DFT results

* Cr3C2 in Cmcm: PET-OMat-S (machine-learned potential) energy of formation -0.1 eV per atom [observed: Cr3C2 (orthorhombic, Pnma): formation enthalpy -87.8 kJ/mol (298 K)]
* cesium aluminum selenide CsAlSe<sub>2</sub> in #40: r²SCAN (remark: doubtful) hole mass (harmonic mean over directions) 2.299 m_e